The reaction Hf(PMe3)* + 4 F* → Hf vacancy + HfF4(PMe3)(g) at a top Hf atom (originally bonded to 6 F) on HfF4(100) (1.52 nm² cell) was studied in ωB97M-V//r2SCAN+rVV10 (remark: not checked against measurements), where its desorption energy of the etch product equals 4.49 eV.